Calculated properties

At the rev-vdW-DF2 level, atomic O adsorbed on Al-terminated D023-ZrAl3(110) (remark: this method missed its lab check) shows a formation energy relative to H₂O(g) and H₂(g) of -1.87 eV.
According to ωB97M-V/SMD//B3LYP-D4, the intermediate in the aqueous cleavage of the Si-C bond of Si(OH)2F-CH2SiH3 (a cluster model of SiC or SiCO) by F⁻ with NH4⁺ (3 further explicit waters, etchant at 1 mol/L, its parts already together, associative path; at this point: adduct) has a WBI(Si–C_leaving) of 0.74, an IAO charge on the central Si atom of 1.86 e and an IAO partial charge of the leaving carbon atom of -1.12 e.
According to TASK on r2SCAN geometries, AlP (F-43m) with a substitutional beryllium concentration of 1.5×10²¹ cm⁻³ (6.25% of the aluminum sublattice) (non-SOC calculation, ordered array of neutral impurities, host at its undoped r2SCAN lattice constants) (remark: the same calculation in HSE06 missed its lab check) has a calculated doping-induced band gap change between the host-like band edges of -0.020 eV.
According to CCSD(T)//ωB97X-D3(BJ), the gas-phase dissociative ionization e⁻ + GaBr3(NCMe) → GaBr3 + MeCN⁺ + 2 e⁻ (NCMe: acetonitrile) (remark: not checked against measurements) has a reaction threshold energy from thermochemistry at 0 K of 12.99 eV.
At the r2SCAN level, an H atom (neighbours Zn at 1.77 Å (which has 3 O), In at 1.93 Å (4 O); nearest O at 2.65 and 2.70 Å) at an O vacancy holding one H (charge 0; as H on metal; the missing O was bonded to 2 In and 2 Zn; nearest metals In at 2.0 Å, Zn at 2.1 Å, In at 2.2 Å, Zn at 2.2 Å and Zn at 3.5 Å) in a-InGaZnO (In:Ga:Zn = 1:1:2) (remark: not checked against measurements; a learned potential made the glass; this form is never the stable one in HSE06) shows a Fermi contact term of the ¹H hyperfine interaction of 107 MHz, a ¹H HFCC (smallest-magnitude principal component) of 102 MHz, a ¹H hyperfine coupling tensor principal component (intermediate in magnitude) of 104 MHz and a principal value of A(¹H) with the largest magnitude of 117 MHz.
According to r2SCAN, tetragonal MoSi₂(110)/β-Si₃N₄(0001) coincidence interface with Co substituting for Mo (substitution at the most compressed Mo site, coverage one solute per 0.53 nm², 3 and 1 surface cells matched, relative rotation 29.9°, Si₃N₄ strained 3.1% and 2.8%) (remark: not checked against measurements; an idealized interface, with no sites tried inside the Si3N4) has a solute segregation energy, referenced to a substitutional site in bulk MoSi₂ (negative values favour segregation) of -2.95 eV.
At the RPBE//rev-vdW-DF2 level, SiHCH3 adsorbed on Mo/Si-terminated tetragonal MoSi2(110) (remark: the same calculation in rev-vdW-DF2 missed its lab check) shows a formation energy E_f with respect to gaseous CH₄, SiH₄ and H₂ of -0.31 eV.
According to TASK on r2SCAN geometries, Ge_Ti-doped TiO₂ anatase (I41/amd) at 6.25% Ti-site occupancy (1.8×10^21 cm^-3) (non-SOC calculation, ordered array of neutral impurities, host at its undoped r2SCAN lattice constants) (remark: not checked against measurements) has a calculated Eg (undoped host) of 2.994 eV.
According to harmonic transition-state theory on rev-vdW-DF2, the reaction SiCl4* → SiCl3* + Cl* on Si-terminated C54-TiSi2(111) precovered with 5.9 I per nm² (1.36 nm² cell) (remark: this method missed its lab check on clean surfaces' barriers; the layer has a lower arrangement that the search missed; the barrier may be too high, as the path starts above the reactants' lowest state; the layer rearranges into a higher form than its reference, and a lower one may exist; DFT didn't follow the whole path; may be too fast, as any rise to the separated fragments isn't counted) has a log10 k_fwd (s⁻¹) at 200 °C of -7.2, a log10 k_fwd (s⁻¹) at 300 °C of -3.8, a log10 k_fwd (s⁻¹) at 400 °C of -1.4 and a decadic logarithm of the reactive sticking coefficient at 300 °C in the absence of blocking by the layer of -16.4.
According to collision-limit rate theory on ωB97M-V//ωB97X-D3(BJ), the reaction of In(NH₂)F₂ with NH₃ to form In(NH₂)₂F and HF in the gas phase (remark: this method missed its lab check on rates; no saddle was found, and the real rate may be far lower; the pair may be trapped as a complex) has a log10 of the upper-bound bimolecular rate constant in cm³/(molecule·s) at 100 °C (high-pressure limit) of -15.4, a log10 of the upper-bound bimolecular rate constant in cm³/(molecule·s) at 200 °C (high-pressure limit) of -14.1, a log10 of the upper-bound bimolecular rate constant in cm³/(molecule·s) at 300 °C (high-pressure limit) of -13.2 and a log10 of the upper-bound bimolecular rate constant in cm³/(molecule·s) at 400 °C (high-pressure limit) of -12.6.
According to r2SCAN on r2SCAN+rVV10 geometries, a surface O atom (bonded to 3 W, and to Si of the adsorbate; 0.2 Å above the adsorbate-free surface's top heavy atom) beside reacted SiMe3Cl (split into C3H9Si (on O) and Cl (on W)) on W(110), with half a layer of O in threefold hollows (2×1) (coverage 0.88 per nm²) (remark: other products may be lower) has a net Bader charge of the oxygen atom in the ground state of -1.43 e and a net Bader charge of the core-ionized oxygen atom, core-hole charge included of -0.92 e.
According to HSE06 ΔSCF on r2SCAN+rVV10 geometries, a C atom (in C6H16NSi; bonded to 3 H and C; C-C 1.53 Å) of reacted SiH3(NiPr2) (split into C6H16NSi (on Al and N) and H (on Al)) on pristine AlN(101̄0) (coverage 1.08 × 10¹⁴ cm⁻²) (remark: its lab check passed, but had no case like this; other products may be lower) has a C 1s binding energy (referenced to the vacuum level of the adsorbate-free surface, calibrated to one measured line) of 289.99 eV.
At the HSE06 ΔSCF on r2SCAN+rVV10 geometries level, a C atom (bonded to O and W; one of 6 alike) of intact adsorbed W(CO)6 on clean anatase TiO₂(101) surface (coverage 0.86 × 10¹⁴ cm⁻²) (remark: its lab check passed, but had no case like this) shows a C 1s binding energy (referenced to the vacuum level of the adsorbate-free surface, calibrated to one measured line) of 293.63 eV.
At the optB88-vdW//rev-vdW-DF2 level, H elimination from adsorbed AlH(CH₃)₂ to adsorbed Al(CH₃)₂ on Al-terminated RuAl(100) carrying 3.1 Cp/nm² (1.61 nm² surface supercell) (remark: the same calculation in rev-vdW-DF2 missed its lab check on clean surfaces' barriers; an adsorbed state may be short-lived) shows an activation energy from the adsorbed reactant of 1.05 eV and an activation barrier for the back reaction starting from separately adsorbed products of 1.05 eV.
At the PBEsol level, the band of the antisymmetric Si-N stretch of N bonded to Hf and three Si (the higher in wavenumber of 2 such; 2 modes per cell) at the reacting site after the step N-H* + HfCl4 → N-HfCl3* + HCl on NH₂/NH-terminated amorphous Si₃N₄ (4.3 NH₂/nm², 4.3 NH/nm²) (1.2 nm² supercell) (remark: such values missed their lab check in r2SCAN+rVV10; one small patch, and a learned potential made the glass; the product may have lower forms) shows a harmonic vibrational frequency (intensity-weighted average) of 849 1/cm.
At the HSE06+D3(BJ) level, an O vacancy with 2 N in place of 2 O beside it near the interface of amorphous HfO2 on monolayer WS2 (1.1 Å into the amorphous HfO2 from interface 1) (remark: one site in one model; shallow levels aren't counted; involves a charge at which two N have bonded as N2 or its anion; the defect moves or rebonds away from this site; includes a wider rearrangement of the stack) shows an energetically favored charge state with EF at the top of the valence band of monolayer WS₂ of 6 e and a ground-state defect charge q with εF at the monolayer WS₂ conduction-band minimum of 0.00 e.
According to PBEsol on HSE06 geometries, Fe on La's site in hexagonal La2O3 (P-3m1) (charge +1, spin 3, about Cs symmetry, nucleus: O with 1 Fe at 1.90 Å and 3 La at 2.49 to 2.67 Å, 1.9 Å from the atom with the most spin, mean of 2 alike) (remark: not a gapped ground state in this method; the sign means little, as η is near 1) has an electric quadrupole interaction constant eQV_zz/h of O-17 of -1.49 MHz.
According to r2SCAN, RuSi (Pm3̄m) (biaxial tension, εxx = εyy, σzz = 0, z ⊥ (111)) (remark: past the first instability in r2SCAN) has an in-plane normal stress σ_[11̄0] at σ_max (+ for tension) of 36.2 GPa, a tension-positive in-plane direct stress at right angles to [11̄0] at the highest stress reached of 36.2 GPa, a shortest Ru–Si bond length at peak stress among bonds present in the unstrained crystal of 2.32 Å, a d_max(Ru–Si) at peak stress over pairs that are neighbors at zero strain of 2.96 Å, a min. Ru-Ru distance at max. stress (neighbors defined at zero strain) of 3.25 Å and a longest Ru–Ru bond length at peak stress (bonds as defined in the unstrained crystal) of 3.25 Å.
According to RPBE on r2SCAN geometries, In substituting for Ni in NiSi₂ (Fm3̄m) (Δμi ≤ 0 and vacancy E_f ≥ 0 as the only bounds on the rich limits, no limits from other compounds) (remark: not checked against measurements) has a solution energy of In under Ni-rich conditions, relative to bulk In of 4.88 eV and a solution energy of In under Si-rich conditions, relative to bulk In of 3.94 eV.
According to RPBE on r2SCAN geometries, Be in solid solution in V₂N (P3̄1m) (Δμi ≤ 0 and vacancy E_f ≥ 0 as the only bounds on the rich limits, no limits from other compounds) (remark: the same calculation in r2SCAN missed its lab check; this route is in doubt) has an equilibrium Ea for V-vacancy-assisted diffusion from the ground-state site, V-rich of 4.89 eV and an activation energy for V-vacancy-mediated diffusion at equilibrium under N-rich conditions, referenced to the most stable site of 3.33 eV.
At the r2SCAN ΔSCF on r2SCAN+rVV10 geometries level, a surface As atom (bonded to H and 3 Ga; 0.6 Å below the adsorbate-free surface's top heavy atom) beside the adsorbed product of the step N2H4 → NHNH2* + H* (N2H4 dissociates at a bond to H) on pristine GaAs(110) (coverage 0.74 × 10¹⁴ cm⁻²) (remark: its lab check passed, but had no case like this; its calibration, in a metal, may not carry over; the product may have lower forms) shows an As 3d5/2 binding energy (referenced to the vacuum level of the adsorbate-free surface, calibrated to one measured line) of 46.20 eV.
According to rev-vdW-DF2, the reaction AlCpI2* → AlI2* + (Cp)* on Al-terminated Ni2Al3(10-11) (remark: this method missed its lab check; an adsorbate's ring lies on the surface, and has nearly left its metal) has an activation energy from the adsorbed reactant of 0.55 eV.
According to r2SCAN on HSE06 geometries, Mn substituting for Ga in wurtzite GaN (charge +1, spin 3/2, about Cs symmetry, nucleus: Ga with 4 N at 1.93 to 1.95 Å, 3.23 Å from the atom with the most spin, mean of 2 alike) (remark: the isotropic part lacks core polarization; in a test radical the isotropic part was over 25% off the all-electron value) has a ⁶⁹Ga isotropic hyperfine coupling of 23.7 MHz and an axial hyperfine coupling constant b of ⁶⁹Ga (with A∥ = a + 2b) of 1.81 MHz.
At the HSE06 level, interstitial H near the interface of amorphous Al2O3 on ZnO(11-20) (depth 0.8 Å in ZnO from interface 1, O-bonded (1) at charge +1, Zn-bonded (2) at charge -1) (remark: one site in one model; one charge is only metastable; not converged with the cell's size; its depth differs with its charge; this method missed its lab check; includes rebonding) shows a configuration-coordinate difference ΔQ between the +1 and -1 charge states of 17.3 amu^½ Å.
At the HSE06 level, Mn substituting for Ta in Ta₃N₅ (Cmcm) (8f position, 6-fold N coordination at mean distance 2.09 Å, μi set to the elemental phases) (remark: a hybrid suits this metal reservoir poorly; not checked against measurements) shows an E_form at the VBM (q = +1) of 4.87 eV.
According to HSE06 ΔSCF, an In atom (bonded to 5 O at 2.03 to 2.28 Å; 4.2 Å from the defect's centre; 3.1 Å into the amorphous In2O3 from the interface) at an O vacancy with added N (charge +5; 0.4 Å into the amorphous In2O3 from the interface) in a stack of amorphous In₂O₃ capped with amorphous HfO₂ (remark: atoms' shifts narrowly missed their lab check; one small model of the interface; includes a wider rearrangement of the stack; an unsure alignment; atoms move off their sites; the passivant doesn't stay bonded at the defect; a lower structure may be missing) has an In 3d core-level shift relative to the same atom in the defect-free structure of 0.54 eV.
At the DD-PBE0 on HSE06 geometries level, S on O's site in β-Ga2O3 (C2/m) (charge +3, spin 1/2, on the O site with 3 Ga at a mean 1.91 Å, about C1 symmetry, nucleus: Ga with 3 O at 1.78 to 1.81 Å and 1 S at 2.36 Å, 2.36 Å from the atom with the most spin) (remark: this charge is never the stable one; the isotropic part lacks core polarization) shows a ⁶⁹Ga isotropic hyperfine coupling of -26.1 MHz and an axial hyperfine coupling constant b of ⁶⁹Ga (with A∥ = a + 2b) of -0.74 MHz.
According to HSE06, Si on the C site neighboring Mg substituting for Si in 4H-SiC (P6₃mc) (ground-state configuration in each charge state) (remark: not checked against measurements) has a lowest eigenvalue of the elastic dipole tensor in charge state +3, with the Fermi level at the VBM (positive for lattice expansion) of 6.4 eV, an elastic dipole P_mid (intermediate eigenvalue, positive for outward expansion of the crystal), charge +3, EF = VBM of 10.8 eV and a largest principal value of the elastic dipole tensor in charge state +3 with the Fermi level at the VBM (positive for lattice expansion) of 28.3 eV.
At the r2SCAN on HSE06 geometries level, La substituting for Al neighboring Ge substituting for Al in alpha-Al₂O₃ (R3̄c) (+2 charge state, S = 1/2, symmetry close to C1) shows a sum of Al atomic spin populations of -0.01 electrons, a sum of Ge atomic spin populations of 0.00 electrons, a sum of La atomic spin populations of 0.03 electrons and a sum of O atomic spin populations of 0.98 electrons.
At the HSE06 (partly with r2SCAN force constants) + T-matrix and Boltzmann transport level, substitutional Co in C (Fd3̄m) (1 × 10^20 defects per cm^3, each with charge -2 and 3 unpaired electrons, no phonon scattering by free carriers) (remark: the same calculation in r2SCAN missed its lab check on dopants that give free carriers; leaves out scattering by the defect's spin or reorientation; from a small supercell, whose images affect the defect strongly) shows an average phonon-defect scattering rate at 4 THz due to force-constant changes only of 0.20 ns⁻¹, an average phonon-defect scattering rate at 6 THz due to force-constant changes only of 1.1 ns⁻¹, an average phonon-defect scattering rate at 8 THz due to force-constant changes only of 3.8 ns⁻¹, an average phonon-defect scattering rate at 12 THz due to force-constant changes only of 34 ns⁻¹, an average phonon-defect scattering rate at 16 THz due to force-constant changes only of 210 ns⁻¹ and an average phonon-defect scattering rate at 24 THz due to force-constant changes only of 110 ns⁻¹.
At the PBEsol ΔSCF on r2SCAN+rVV10 geometries level, an N atom (bonded to 2 C and Al; one of 3 alike) of intact adsorbed Al(NMe2)3 on Ir(111)-(2×2) with 0.25 ML of O in fcc sites (coverage 0.98 × 10¹⁴ cm⁻²) (remark: its lab check passed, but had no case like this) shows a N 1s BE (vs. EF, one-point calibration to experiment) of 397.89 eV.
At the optB86b-vdW on r2SCAN geometries level, Be on Ta's site in TiTaN2 (I41/amd) (an ordered alloy) (remark: not checked against measurements) shows a solution energy of Be relative to bulk Be and bulk Ta of 0.76 eV.